Simulation summary

Formula  Space group  System  Theory  Remark  Energy of formation [eV]
CaGe2Ru2  I4/mmm  neutral germanium vacancy, 25-atom simulation cell, with respect to the elemental phases  optB86b-vdW  doubtful: it includes the strain energy of another functional's geometry  3.76